one nitrogen atom introduced into the amorphous Ta50N32O18 structure, lowest-energy site, averaged over cells; r²SCAN (remark: a most stable site has a host atom moved to another place, and a lower one may have been missed; a learned potential made the glass); distance from N to the nearest host atom: 2.05 Å; coordination number of N: 4.3